Relaxed structures from a DFT study of P on Al's site in AlN (P63mc)

They can include metastable forms and reference structures, such as a clean host or a free molecule. Learned potentials proposed many of the starting structures, and made any amorphous part.

A periodic cell (Al79N80P, charge -4), relaxed in HSE06:
160
Lattice="-12.4285 0 0 6.2142 -5.3817 9.9579 -1.5536 13.4542 0" pbc="T T T"
Al -12.439 1.777 0.005
Al -9.359 1.758 0.049
Al -10.876 4.477 0.009
Al -1.554 4.493 0.026
Al -12.438 7.204 0.035
Al -9.321 7.177 0.001
Al -6.211 7.184 0.003
Al -7.761 9.877 0.012
Al -9.345 12.535 0.042
Al -6.182 12.534 0.049
Al -3.075 1.77 0.054
Al -3.093 7.223 0.054
N -1.822 -0.728 1.632
N -10.466 -0.711 1.695
N -1.51 9.407 1.685
N -7.68 -0.933 1.926
N -4.642 -0.927 1.941
N -9.316 1.832 1.938
N -6.211 1.776 1.889
N -3.097 1.814 1.946
N -0.003 1.799 1.897
N -10.865 4.47 1.909
N -7.758 4.491 1.875
N -4.674 4.475 1.884
N -1.55 4.495 1.919
N -3.144 7.147 1.94
N 0.06 7.105 1.922
N -9.309 7.17 1.904
N -6.217 7.18 1.902
N -10.852 9.849 1.894
N -7.752 9.851 1.913
N -4.656 9.864 1.89
Al -10.913 0.814 2.503
Al -7.785 0.871 2.464
Al -4.642 0.878 2.488
Al -9.306 3.588 2.477
Al -6.217 3.567 2.453
Al -3.112 3.592 2.486
Al 0 3.571 2.489
Al -10.849 6.25 2.493
Al -7.757 6.273 2.465
Al -4.67 6.264 2.475
Al -1.554 6.306 2.485
Al 0.001 8.945 2.47
Al -9.316 8.969 2.487
Al -6.185 8.974 2.487
Al -3.05 9.043 2.502
Al -10.856 11.669 2.474
Al -7.724 11.65 2.516
Al -1.505 0.831 2.576
Al -4.558 11.652 2.574
P -0.595 -1.449 2.877
N -9.324 -1.791 4.393
N -6.24 -1.792 4.413
N -7.779 0.891 4.384
N -4.682 0.906 4.406
N 1.546 0.904 4.424
N -9.317 3.597 4.383
N -6.225 3.584 4.367
N -3.127 3.62 4.39
N 0 3.594 4.392
N -7.769 6.279 4.37
N -4.677 6.277 4.381
N -1.553 6.279 4.392
N 1.566 6.272 4.393
N -9.327 8.973 4.391
N -6.216 8.965 4.388
N -3.112 8.964 4.419
N 0 8.956 4.385
N -3.222 -1.805 4.488
N -1.605 1.004 4.493
Al -1.544 -0.906 4.914
Al -7.786 -0.9 4.984
Al -4.702 -0.886 5.024
Al -9.33 1.793 4.963
Al -6.234 1.789 4.964
Al -3.145 1.831 5.011
Al -0.013 1.793 5.009
Al -7.768 4.487 4.957
Al -4.676 4.491 4.955
Al -1.558 4.485 4.974
Al 1.553 4.477 4.961
Al -9.318 7.179 4.965
Al -6.217 7.18 4.961
Al -3.114 7.177 4.966
Al 0.001 7.175 4.966
Al -7.765 9.874 4.967
Al -4.659 9.877 5.003
Al 1.526 9.879 4.972
Al 1.574 -0.884 5.058
Al -1.551 9.823 5.064
N 0.066 -1.844 5.205
N -7.761 4.488 6.846
N -4.665 4.478 6.839
N 1.55 4.474 6.845
N -6.215 -3.578 6.852
N -3.106 -3.602 6.899
N 3.092 -3.584 6.873
N -7.759 -0.895 6.894
N -4.696 -0.883 6.924
N -1.645 -0.848 6.939
N -6.228 1.788 6.864
N -3.145 1.826 6.915
N 0.007 1.805 6.915
N 3.123 1.814 6.866
N -1.555 4.486 6.881
N -3.115 7.147 6.866
N -9.317 7.175 6.859
N -6.213 7.177 6.851
N 0.007 7.156 6.861
N -0.004 -3.737 6.999
N 1.665 -0.824 6.993
Al 0.002 -1.804 7.189
Al -6.207 3.582 7.436
Al 3.107 3.595 7.443
Al -4.661 6.262 7.439
Al 1.548 6.261 7.428
Al 3.104 8.987 7.429
Al -6.223 -1.795 7.489
Al -3.123 -1.792 7.48
Al 3.126 -1.795 7.516
Al -7.777 0.902 7.48
Al -4.679 0.905 7.494
Al -1.575 0.905 7.469
Al 1.579 0.93 7.514
Al -3.117 3.606 7.479
Al 0.001 3.594 7.476
Al -7.755 6.276 7.452
Al -1.553 6.285 7.477
Al -3.129 8.928 7.518
Al 0.015 8.934 7.517
Al -6.222 8.975 7.455
N -4.689 -4.467 9.316
N 4.666 -4.454 9.29
N 0.004 -1.807 9.312
N -6.168 3.575 9.296
N 3.083 3.594 9.306
N -4.633 6.24 9.3
N -7.751 6.268 9.324
N 1.535 6.255 9.289
N -1.583 -4.511 9.414
N 1.587 -4.51 9.413
N -6.223 -1.791 9.386
N -3.126 -1.817 9.389
N 3.127 -1.811 9.41
N -4.667 0.899 9.389
N -1.553 0.911 9.382
N 1.567 0.925 9.408
N 4.658 0.91 9.385
N -3.095 3.592 9.377
N 0 3.598 9.373
N -1.545 6.284 9.376
Al 3.103 7.18 9.832
Al 0.001 -3.589 9.92
Al -1.539 -0.92 9.897
Al 1.539 -0.908 9.914
Al 4.678 4.457 9.935
Al -6.182 7.175 9.942
Al -4.665 4.486 9.95
Al 1.571 4.499 9.956

A periodic cell (Al79N80P, charge -2), relaxed in HSE06:
160
Lattice="-12.4285 0 0 6.2142 -5.3817 9.9579 -1.5536 13.4542 0" pbc="T T T"
Al -10.894 4.448 0.008
Al -9.315 7.141 0.009
Al -12.417 7.182 0.002
Al -4.635 9.901 0.002
Al -6.17 12.564 0.013
Al -12.455 1.696 0.056
Al -3.018 12.63 0.054
P -12.913 12.853 0.162
N -7.775 -0.906 1.906
N -4.661 -0.891 1.912
N -9.36 1.766 1.898
N -6.231 1.782 1.896
N -3.11 1.796 1.901
N -10.883 4.484 1.91
N -7.777 4.466 1.887
N -4.664 4.48 1.878
N -1.562 4.496 1.894
N -9.322 7.161 1.905
N -6.213 7.172 1.884
N -3.102 7.188 1.879
N 0.003 7.191 1.901
N -10.871 9.872 1.902
N -7.767 9.867 1.899
N -4.659 9.874 1.902
N -1.542 9.91 1.889
N -1.578 -0.9 1.961
N -0.014 1.824 1.965
Al -7.794 0.878 2.491
Al -4.667 0.899 2.489
Al -1.555 0.897 2.526
Al -9.334 3.569 2.481
Al -6.218 3.576 2.465
Al -3.107 3.589 2.478
Al -0.015 3.606 2.513
Al -10.879 6.279 2.489
Al -7.765 6.265 2.468
Al -4.653 6.278 2.457
Al -1.552 6.289 2.474
Al -9.326 8.968 2.474
Al -6.212 8.97 2.47
Al -3.093 8.988 2.466
Al 0.004 8.997 2.491
Al -7.773 11.667 2.484
Al -4.674 11.665 2.51
Al -10.907 0.913 2.62
Al -10.863 11.653 2.568
Al -1.582 11.674 2.62
N 1.556 -0.9 2.743
N -4.649 6.266 4.348
N -6.197 -1.789 4.384
N -3.133 -1.79 4.406
N -7.775 0.896 4.402
N -4.664 0.899 4.396
N -1.562 0.902 4.429
N -9.316 3.602 4.383
N -6.214 3.577 4.36
N -3.102 3.587 4.375
N -0.016 3.622 4.416
N -7.756 6.269 4.365
N -1.548 6.282 4.371
N 1.552 6.277 4.385
N -9.314 8.946 4.369
N -6.21 8.968 4.369
N -3.11 8.958 4.36
N -0.004 8.969 4.396
N -9.208 -1.86 4.496
N -0.113 -1.855 4.522
N 1.546 1.026 4.524
Al 1.559 -0.902 4.749
Al -4.661 4.474 4.949
Al -6.196 7.167 4.937
Al -3.103 7.175 4.949
Al -7.774 9.867 4.95
Al -7.738 -0.904 5.019
Al -4.669 -0.898 4.992
Al -1.592 -0.898 5.032
Al -9.309 1.822 5.025
Al -6.218 1.793 4.978
Al -3.115 1.802 4.994
Al -0.022 1.832 5.032
Al -7.758 4.479 4.953
Al -1.567 4.503 4.992
Al 1.555 4.489 4.988
Al -9.314 7.167 4.953
Al 0.001 7.174 4.984
Al -1.572 9.836 5.022
Al 1.57 9.838 5.005
Al -4.651 9.867 4.956
N -6.223 -3.594 6.838
N -3.093 -3.589 6.847
N 1.552 -0.895 6.825
N -7.756 4.474 6.845
N -4.663 4.452 6.818
N -9.31 7.178 6.839
N -6.182 7.16 6.815
N -3.08 7.189 6.82
N -0.001 -3.615 6.912
N 3.099 -3.61 6.893
N -7.744 -0.892 6.915
N -4.668 -0.907 6.895
N -1.58 -0.889 6.924
N -6.209 1.79 6.88
N -3.116 1.795 6.891
N -0.023 1.815 6.925
N 3.132 1.811 6.919
N -1.561 4.493 6.893
N 1.565 4.493 6.892
N 0.012 7.164 6.884
Al 0.014 -1.792 7.422
Al 3.09 -1.789 7.42
Al 1.554 0.884 7.422
Al -7.739 6.281 7.382
Al -6.207 8.952 7.375
Al -6.214 -1.824 7.499
Al -3.117 -1.812 7.482
Al -7.754 0.897 7.487
Al -4.663 0.889 7.478
Al -1.566 0.902 7.492
Al -6.199 3.593 7.458
Al -3.12 3.6 7.493
Al 0 3.608 7.488
Al 3.124 3.604 7.48
Al -4.617 6.253 7.452
Al -1.562 6.288 7.493
Al 1.581 6.294 7.49
Al -3.114 8.948 7.471
Al 0.001 8.955 7.486
Al 3.105 8.967 7.459
N -4.694 -4.447 9.229
N -4.352 6.097 9.204
N -7.789 6.291 9.238
N 4.606 -4.451 9.338
N 3.097 -1.782 9.348
N 1.561 0.905 9.349
N -1.561 -4.506 9.369
N 1.547 -4.481 9.382
N -6.226 -1.836 9.397
N -3.123 -1.835 9.381
N 0 -1.804 9.351
N -4.663 0.869 9.379
N -1.548 0.872 9.386
N 4.674 0.898 9.381
N -3.07 3.518 9.386
N -6.192 3.585 9.36
N 0.023 3.602 9.383
N 3.14 3.618 9.377
N -1.475 6.288 9.385
N 1.609 6.312 9.39
Al -3.129 -3.652 9.948
Al -0.015 -3.601 9.945
Al 3.09 -3.569 9.946
Al -1.558 -0.929 9.94
Al 1.549 -0.894 9.927
Al 4.66 -0.91 9.947
Al 0.007 1.796 9.937
Al 3.117 1.808 9.935
Al -4.62 4.5 9.943
Al 4.714 4.529 9.943
Al -3.103 7.131 9.946
Al -1.552 4.492 9.95

A periodic cell (Al79N80P), relaxed in HSE06:
160
Lattice="-12.4285 0 0 6.2142 -5.3817 9.9579 -1.5536 13.4542 0" pbc="T T T"
Al -12.422 1.757 0.019
Al -9.328 1.758 0.017
Al -10.876 4.477 0.012
Al -12.424 7.182 0.009
Al -9.336 7.19 0.002
Al -10.903 9.889 0.009
Al -7.778 9.875 0.005
Al -4.653 9.876 0.007
Al -1.522 9.888 0.013
Al -9.349 12.57 0.012
Al -6.214 12.554 0.003
Al -3.079 12.569 0.013
N -7.797 -0.908 1.9
N -4.661 -0.902 1.897
N -1.525 -0.909 1.902
N -9.347 1.773 1.905
N -6.226 1.782 1.897
N -3.094 1.783 1.899
N 0.025 1.774 1.908
N -10.877 4.486 1.908
N -7.775 4.475 1.887
N -4.658 4.477 1.883
N -1.547 4.479 1.892
N -9.332 7.186 1.897
N -6.213 7.177 1.893
N -3.1 7.183 1.886
N 0.003 7.195 1.906
N -10.882 9.901 1.899
N -7.775 9.872 1.901
N -4.655 9.873 1.901
N -1.545 9.9 1.901
Al -7.785 0.887 2.505
Al -4.66 0.896 2.483
Al -1.537 0.887 2.507
Al -9.325 3.579 2.49
Al -6.216 3.581 2.47
Al -3.102 3.582 2.477
Al 0.001 3.58 2.495
Al -10.88 6.282 2.492
Al -7.775 6.275 2.461
Al -4.653 6.274 2.46
Al -1.549 6.279 2.476
Al -9.332 8.98 2.489
Al -6.215 8.977 2.473
Al -3.098 8.976 2.483
Al 0.001 8.992 2.509
Al -7.775 11.667 2.493
Al -4.654 11.667 2.494
Al -10.875 0.91 2.64
Al -10.867 11.658 2.633
Al -1.564 11.656 2.635
N 1.552 -0.895 2.763
N -6.2 -1.785 4.389
N -3.122 -1.784 4.39
N -7.771 0.896 4.407
N -4.66 0.9 4.388
N -1.551 0.897 4.409
N -9.311 3.603 4.389
N -6.213 3.582 4.372
N -3.105 3.586 4.38
N -0.014 3.605 4.395
N -7.77 6.274 4.362
N -4.655 6.268 4.362
N -1.553 6.281 4.38
N 1.55 6.276 4.391
N -9.317 8.951 4.385
N -6.214 8.982 4.371
N -3.113 8.953 4.38
N 0 8.971 4.409
N -9.207 -1.861 4.528
N -0.115 -1.86 4.53
N 1.553 1.032 4.534
Al 1.553 -0.896 4.768
Al -4.661 4.475 4.949
Al -6.212 7.178 4.901
Al -7.736 -0.896 5.035
Al -4.661 -0.893 4.982
Al -1.587 -0.895 5.037
Al -9.303 1.826 5.035
Al -6.213 1.793 4.976
Al -3.108 1.796 4.98
Al -0.019 1.826 5.037
Al -7.76 4.485 4.954
Al -1.56 4.493 4.975
Al 1.552 4.48 4.978
Al -9.321 7.167 4.957
Al -3.107 7.17 4.953
Al -0.002 7.173 4.981
Al -1.571 9.836 5.031
Al 1.571 9.836 5.032
Al -7.776 9.874 4.958
Al -4.653 9.874 4.956
N 1.555 -0.897 6.834
N -6.213 7.176 6.784
N -6.217 -3.59 6.863
N -3.104 -3.589 6.862
N -0.002 -3.618 6.921
N 3.11 -3.619 6.922
N -7.741 -0.887 6.926
N -4.661 -0.899 6.886
N -1.58 -0.885 6.929
N -6.207 1.799 6.88
N -3.115 1.802 6.886
N -0.025 1.811 6.927
N 3.134 1.813 6.927
N -7.759 4.487 6.859
N -4.664 4.484 6.853
N -1.56 4.491 6.881
N 1.556 4.484 6.884
N -9.317 7.172 6.863
N -3.11 7.174 6.859
N -0.001 7.164 6.888
Al 0.014 -1.786 7.427
Al 3.094 -1.788 7.428
Al 1.555 0.884 7.427
Al -7.749 6.287 7.365
Al -4.676 6.285 7.36
Al -6.214 8.952 7.363
Al -6.205 -1.803 7.48
Al -3.117 -1.803 7.479
Al -7.753 0.902 7.492
Al -4.662 0.896 7.471
Al -1.568 0.905 7.494
Al -6.212 3.589 7.455
Al -3.114 3.596 7.461
Al -0.004 3.6 7.482
Al 3.117 3.603 7.476
Al -1.562 6.28 7.464
Al 1.56 6.277 7.462
Al -3.114 8.963 7.471
Al 0 8.956 7.492
Al 3.114 8.961 7.472
N -4.661 -4.63 9.278
N -7.644 6.349 9.278
N -4.78 6.347 9.272
N -1.57 -4.494 9.372
N 1.553 -4.493 9.386
N 4.677 -4.495 9.373
N -6.193 -1.836 9.381
N -3.13 -1.835 9.38
N -0.003 -1.796 9.354
N 3.111 -1.8 9.355
N -4.664 0.893 9.374
N -1.571 0.903 9.39
N 1.559 0.906 9.356
N 4.676 0.896 9.387
N -6.212 3.599 9.362
N -3.133 3.622 9.368
N -0.002 3.607 9.382
N 3.133 3.629 9.377
N -1.585 6.287 9.37
N 1.584 6.287 9.369
Al -0.005 -3.587 9.95
Al -1.56 -0.911 9.942
Al 1.556 -0.897 9.931
Al 4.665 -0.912 9.947
Al 0.003 1.795 9.945
Al 3.114 1.803 9.941
P -6.211 7.173 9.911
Al 3.112 -3.588 9.952

A periodic cell (Al79N80P, charge +1, net moment 1 μB), relaxed in HSE06:
160
Lattice="-12.4285 0 0 6.2142 -5.3817 9.9579 -1.5536 13.4542 0" pbc="T T T"
Al -9.316 1.731 0.02
Al -12.473 1.798 0.001
Al -3.122 1.798 0.003
Al -10.871 4.472 0.004
Al -4.661 4.494 0.001
Al -1.556 4.484 0
Al -12.426 7.158 0.002
Al -6.215 7.179 0.001
Al -10.889 9.826 0
Al -7.77 9.874 0.001
Al -4.647 9.876 0.004
Al -1.496 9.89 0.017
Al -9.365 12.593 0.016
Al -3.065 12.593 0.015
P -12.225 12.675 0.079
N -10.905 -0.914 1.804
N -7.775 -0.902 1.906
N -4.662 -0.897 1.894
N -1.554 -0.893 1.901
N -9.331 1.792 1.911
N -6.222 1.79 1.898
N -3.109 1.792 1.901
N 0.001 1.786 1.892
N -10.875 4.482 1.905
N -7.772 4.481 1.898
N -4.662 4.483 1.901
N -1.551 4.481 1.9
N -9.324 7.176 1.897
N -6.214 7.176 1.902
N -3.101 7.178 1.898
N 0.004 7.173 1.902
N -10.879 9.871 1.892
N -7.771 9.866 1.9
N -4.656 9.869 1.902
N -1.548 9.865 1.903
Al -10.877 0.922 2.5
Al -7.771 0.897 2.498
Al -4.665 0.897 2.489
Al -1.561 0.9 2.499
Al -9.321 3.593 2.497
Al -6.218 3.587 2.488
Al -3.107 3.588 2.488
Al 0 3.591 2.493
Al -10.872 6.277 2.496
Al -7.77 6.276 2.482
Al -4.657 6.278 2.48
Al -1.551 6.276 2.491
Al -9.319 8.964 2.489
Al -6.214 8.972 2.481
Al -3.109 8.965 2.489
Al 0.001 8.96 2.498
Al -10.856 11.647 2.496
Al -1.593 11.639 2.493
Al -7.765 11.66 2.485
Al -4.668 11.662 2.487
N -9.338 -1.789 4.377
N -6.22 -1.789 4.385
N -3.107 -1.791 4.386
N 0.003 -1.789 4.381
N -7.772 0.897 4.393
N -4.662 0.897 4.389
N -1.553 0.896 4.393
N 1.551 0.885 4.381
N -9.317 3.59 4.4
N -6.219 3.588 4.392
N -3.102 3.585 4.388
N 0.005 3.584 4.392
N -7.769 6.279 4.383
N -4.654 6.276 4.382
N -1.549 6.278 4.392
N 1.56 6.28 4.401
N -9.327 8.969 4.391
N -6.216 8.977 4.382
N -3.105 8.971 4.39
N 0 8.967 4.392
Al -6.212 7.176 4.938
Al -7.771 -0.895 4.978
Al -4.662 -0.896 4.978
Al -1.558 -0.896 4.984
Al 1.547 -0.898 4.998
Al -9.32 1.796 4.984
Al -6.215 1.793 4.978
Al -3.109 1.793 4.98
Al -0.003 1.793 4.986
Al -7.764 4.493 4.987
Al -4.658 4.478 4.963
Al -1.551 4.483 4.98
Al 1.556 4.485 4.986
Al -9.313 7.174 4.988
Al -3.102 7.173 4.972
Al 0.003 7.172 4.987
Al -7.774 9.872 4.964
Al -4.661 9.869 4.97
Al -1.551 9.866 4.977
Al 1.549 9.865 4.98
N -6.199 7.183 6.833
N -6.221 -3.583 6.867
N -3.116 -3.595 6.878
N 0.001 -3.585 6.873
N 3.105 -3.585 6.877
N -7.772 -0.898 6.877
N -4.661 -0.901 6.879
N -1.558 -0.903 6.884
N 1.552 -0.893 6.887
N -6.214 1.791 6.879
N -3.106 1.792 6.881
N 0.002 1.794 6.883
N 3.11 1.805 6.885
N -7.753 4.512 6.907
N -4.657 4.477 6.867
N -1.549 4.485 6.882
N 1.56 4.488 6.887
N -9.291 7.173 6.908
N -3.111 7.17 6.882
N 0.007 7.173 6.891
Al -4.673 6.27 7.4
Al -6.229 8.961 7.4
Al -6.216 -1.791 7.461
Al -3.112 -1.802 7.474
Al -0.002 -1.794 7.474
Al 3.105 -1.792 7.474
Al -7.768 0.897 7.467
Al -4.659 0.893 7.467
Al -1.553 0.894 7.47
Al 1.557 0.905 7.477
Al -6.207 3.58 7.464
Al -3.102 3.586 7.46
Al 0.005 3.591 7.471
Al 3.118 3.603 7.473
Al -7.712 6.31 7.475
Al -1.554 6.278 7.474
Al 1.568 6.281 7.474
Al -3.105 8.971 7.454
Al -0.002 8.971 7.468
Al 3.103 8.978 7.464
N -4.727 -4.585 9.342
N -1.547 -4.48 9.345
N -4.777 6.272 9.342
N 1.55 -4.485 9.367
N 4.646 -4.475 9.365
N -6.211 -1.807 9.366
N -3.123 -1.842 9.376
N 0 -1.791 9.371
N 3.104 -1.792 9.371
N -4.657 0.886 9.369
N -1.556 0.891 9.371
N 1.563 0.914 9.375
N 4.662 0.895 9.368
N -6.21 3.571 9.366
N -3.112 3.598 9.365
N 0.007 3.6 9.374
N 3.147 3.636 9.376
N -1.586 6.29 9.377
N 1.6 6.291 9.377
N -7.525 6.419 9.455
Al 0 -3.585 9.954
Al -1.565 -0.912 9.956
Al -3.108 1.79 9.955
Al 3.122 1.813 9.957
Al 0.002 7.177 9.953

A periodic cell (Al79N80P, charge +2), relaxed in HSE06:
160
Lattice="-12.4285 0 0 6.2142 -5.3817 9.9579 -1.5536 13.4542 0" pbc="T T T"
Al -12.465 1.788 0.015
Al -9.28 1.789 0.015
Al -6.2 1.805 0.003
Al -3.117 1.803 0.002
Al -10.871 4.482 0.005
Al -7.77 4.484 0
Al -4.657 4.493 0.005
Al -1.55 4.479 0.001
Al -12.425 7.16 0.001
Al -6.214 7.177 0.005
Al -3.098 7.18 0.001
Al -10.898 9.838 0.016
Al -1.526 9.837 0.016
Al -7.767 9.868 0.005
Al -4.657 9.866 0.004
P -12.426 12.559 0.006
Al -9.302 12.596 0.014
Al -3.122 12.594 0.014
N -10.872 -0.896 1.697
N -7.77 -0.893 1.892
N -4.658 -0.897 1.894
N -1.546 -0.893 1.892
N -9.32 1.787 1.893
N -6.213 1.795 1.9
N -3.103 1.793 1.899
N 0.003 1.786 1.892
N -10.872 4.482 1.902
N -7.769 4.482 1.899
N -4.657 4.486 1.903
N -1.548 4.482 1.9
N -9.323 7.18 1.899
N -6.213 7.177 1.908
N -3.099 7.18 1.9
N 0.003 7.176 1.9
N -10.878 9.872 1.895
N -7.769 9.87 1.902
N -4.655 9.869 1.902
N -1.545 9.872 1.895
Al -10.873 0.938 2.48
Al -7.756 0.904 2.501
Al -4.658 0.899 2.492
Al -1.561 0.904 2.502
Al -9.318 3.596 2.495
Al -6.211 3.592 2.493
Al -3.106 3.59 2.493
Al 0.001 3.596 2.494
Al -10.872 6.278 2.493
Al -7.77 6.278 2.484
Al -4.654 6.279 2.485
Al -1.551 6.277 2.493
Al -9.313 8.965 2.494
Al -6.212 8.973 2.487
Al -3.11 8.965 2.495
Al 0.002 8.958 2.501
Al -10.838 11.643 2.479
Al -1.585 11.643 2.479
Al -7.758 11.659 2.492
Al -4.666 11.659 2.492
N -9.336 -1.782 4.357
N -6.216 -1.792 4.39
N -3.101 -1.792 4.391
N 0.019 -1.781 4.357
N -7.766 0.897 4.39
N -4.658 0.897 4.39
N -1.551 0.898 4.39
N 1.556 0.88 4.357
N -9.319 3.583 4.393
N -6.213 3.591 4.398
N -3.106 3.589 4.395
N 0.004 3.582 4.389
N -7.772 6.278 4.391
N -4.653 6.28 4.392
N -1.551 6.28 4.396
N 1.556 6.28 4.396
N -9.322 8.975 4.396
N -6.212 8.977 4.391
N -3.101 8.975 4.396
N 0.002 8.971 4.39
Al -6.212 7.176 4.936
Al -7.767 -0.893 4.977
Al -4.658 -0.893 4.979
Al -1.55 -0.892 4.978
Al 1.556 -0.894 4.995
Al -9.318 1.791 4.979
Al -6.209 1.794 4.98
Al -3.107 1.796 4.983
Al 0.001 1.792 4.979
Al -7.767 4.484 4.977
Al -4.657 4.486 4.976
Al -1.55 4.482 4.98
Al 1.554 4.483 4.98
Al -9.322 7.176 4.977
Al -3.101 7.176 4.977
Al 0.002 7.174 4.983
Al -7.766 9.87 4.976
Al -4.658 9.87 4.977
Al -1.546 9.871 4.975
Al 1.551 9.871 4.975
N -6.212 7.176 6.843
N -6.203 -3.597 6.896
N -3.114 -3.597 6.896
N 0.003 -3.58 6.874
N 3.11 -3.581 6.873
N -7.766 -0.903 6.876
N -4.658 -0.899 6.879
N -1.551 -0.901 6.878
N 1.557 -0.894 6.88
N -6.212 1.794 6.88
N -3.106 1.798 6.884
N 0.006 1.791 6.876
N 3.108 1.795 6.878
N -7.763 4.498 6.898
N -4.662 4.499 6.898
N -1.55 4.485 6.882
N 1.557 4.485 6.881
N -9.308 7.174 6.898
N -3.115 7.175 6.898
N 0.003 7.177 6.887
Al -7.745 6.292 7.41
Al -4.679 6.292 7.41
Al -6.212 8.946 7.41
Al -6.209 -1.792 7.463
Al -3.107 -1.792 7.463
Al 0.003 -1.789 7.475
Al 3.109 -1.79 7.474
Al -7.766 0.894 7.465
Al -4.658 0.896 7.467
Al -1.551 0.898 7.467
Al 1.556 0.901 7.477
Al -6.212 3.58 7.461
Al -3.102 3.591 7.464
Al 0.003 3.586 7.467
Al 3.107 3.59 7.463
Al -1.55 6.275 7.463
Al 1.556 6.275 7.463
Al -3.096 8.977 7.46
Al 0.002 8.974 7.464
Al 3.102 8.976 7.459
N -4.658 -4.683 9.419
N -1.548 -4.482 9.363
N 1.555 -4.485 9.365
N 4.66 -4.483 9.362
N -6.196 -1.825 9.368
N -3.12 -1.825 9.368
N 0.001 -1.789 9.371
N 3.11 -1.792 9.37
N -4.658 0.892 9.369
N -1.559 0.9 9.369
N 1.559 0.908 9.374
N 4.666 0.892 9.366
N -6.212 3.586 9.366
N -3.125 3.62 9.37
N 0.001 3.594 9.371
N 3.13 3.618 9.369
N -1.579 6.282 9.369
N 1.584 6.281 9.369
N -7.593 6.38 9.42
N -4.83 6.38 9.42
Al -3.11 1.799 9.956
Al 0.002 7.178 9.954

A periodic cell (Al79N80P, charge +1, net moment 1 μB), relaxed in HSE06:
160
Lattice="-12.4285 0 0 6.2142 -5.3817 9.9579 -1.5536 13.4542 0" pbc="T T T"
Al -12.443 1.772 0.021
Al -9.307 1.772 0.02
Al -6.212 1.795 0.004
Al -3.109 1.794 0.005
Al -10.875 4.479 0.011
Al -1.547 4.474 0.001
Al -12.425 7.172 0.007
Al -9.331 7.185 0.003
Al -6.215 7.177 0.002
Al -10.9 9.864 0.015
Al -7.773 9.871 0.006
Al -4.656 9.871 0.008
Al -1.526 9.863 0.017
Al -9.327 12.579 0.016
Al -6.214 12.555 0.002
Al -3.1 12.579 0.017
N -7.783 -0.905 1.9
N -4.66 -0.901 1.899
N -1.537 -0.905 1.901
N -9.336 1.782 1.903
N -6.221 1.785 1.903
N -3.098 1.785 1.904
N 0.015 1.782 1.905
N -10.876 4.485 1.907
N -7.774 4.478 1.898
N -4.658 4.479 1.899
N -1.547 4.481 1.901
N -9.328 7.183 1.9
N -6.214 7.176 1.905
N -3.1 7.181 1.897
N 0.002 7.187 1.905
N -10.878 9.886 1.899
N -7.772 9.87 1.902
N -4.656 9.87 1.903
N -1.548 9.886 1.901
N -10.875 -0.895 2.24
Al -7.775 0.892 2.505
Al -4.66 0.895 2.491
Al -1.546 0.892 2.507
Al -9.325 3.585 2.494
Al -6.215 3.584 2.483
Al -3.103 3.584 2.488
Al 0.002 3.586 2.497
Al -10.878 6.281 2.493
Al -7.775 6.276 2.475
Al -4.654 6.276 2.475
Al -1.549 6.278 2.487
Al -9.324 8.974 2.49
Al -6.214 8.975 2.481
Al -3.103 8.972 2.489
Al 0.001 8.979 2.505
Al -7.769 11.662 2.493
Al -4.659 11.662 2.494
Al -10.875 0.913 2.575
Al -10.862 11.655 2.571
Al -1.566 11.654 2.572
N -6.213 -1.788 4.392
N -3.108 -1.788 4.393
N -7.772 0.895 4.402
N -4.659 0.897 4.392
N -1.55 0.895 4.404
N -9.321 3.587 4.393
N -6.214 3.584 4.385
N -3.104 3.585 4.389
N -0.003 3.588 4.396
N -7.774 6.274 4.378
N -4.653 6.274 4.378
N -1.55 6.279 4.389
N 1.551 6.277 4.393
N -9.324 8.968 4.39
N -6.214 8.98 4.382
N -3.104 8.968 4.389
N 0.001 8.973 4.403
N -9.29 -1.811 4.458
N -0.031 -1.811 4.459
N 1.554 0.934 4.461
Al -6.214 7.176 4.914
Al -7.756 -0.895 5.012
Al -4.66 -0.895 4.982
Al -1.565 -0.894 5.013
Al 1.554 -0.896 4.961
Al -9.314 1.803 5.013
Al -6.213 1.791 4.979
Al -3.107 1.793 4.983
Al -0.007 1.804 5.014
Al -7.767 4.479 4.962
Al -4.659 4.477 4.959
Al -1.554 4.485 4.979
Al 1.552 4.482 4.981
Al -9.326 7.175 4.964
Al -3.101 7.175 4.962
Al 0 7.174 4.983
Al -7.774 9.872 4.965
Al -4.654 9.872 4.965
Al -1.556 9.857 5.008
Al 1.557 9.857 5.009
N -6.213 7.175 6.808
N -6.214 -3.592 6.875
N -3.106 -3.592 6.875
N 0 -3.598 6.903
N 3.109 -3.599 6.903
N -7.756 -0.897 6.907
N -4.66 -0.9 6.884
N -1.565 -0.895 6.909
N 1.555 -0.896 6.884
N -6.211 1.794 6.882
N -3.11 1.798 6.888
N -0.008 1.799 6.908
N 3.118 1.802 6.908
N -7.763 4.487 6.872
N -4.663 4.486 6.869
N -1.555 4.487 6.883
N 1.556 4.484 6.885
N -9.317 7.175 6.875
N -3.109 7.176 6.873
N 0 7.171 6.889
Al -7.753 6.285 7.371
Al -4.673 6.284 7.368
Al -6.214 8.954 7.371
Al -6.208 -1.799 7.474
Al -3.113 -1.799 7.474
Al 0.003 -1.791 7.469
Al 3.105 -1.793 7.469
Al -7.76 0.897 7.483
Al -4.66 0.895 7.47
Al -1.56 0.901 7.485
Al 1.554 0.897 7.47
Al -6.213 3.584 7.457
Al -3.109 3.592 7.463
Al -0.001 3.593 7.477
Al 3.111 3.596 7.472
Al -1.557 6.277 7.464
Al 1.557 6.276 7.464
Al -3.107 8.968 7.466
Al 0 8.964 7.483
Al 3.108 8.967 7.467
N -4.661 -4.646 9.321
N -7.63 6.357 9.319
N -4.795 6.357 9.316
N -1.562 -4.49 9.37
N 1.554 -4.49 9.38
N 4.67 -4.491 9.37
N -6.196 -1.832 9.377
N -3.126 -1.831 9.376
N -0.003 -1.795 9.374
N 3.111 -1.798 9.373
N -4.662 0.892 9.373
N -1.565 0.9 9.384
N 1.558 0.906 9.376
N 4.67 0.893 9.381
N -6.213 3.594 9.364
N -3.13 3.62 9.369
N -0.001 3.599 9.379
N 3.131 3.622 9.375
N -1.583 6.284 9.37
N 1.583 6.284 9.371
P -6.212 7.173 9.866
Al -1.561 -0.905 9.957
Al 1.556 -0.895 9.956
Al 3.116 1.801 9.956
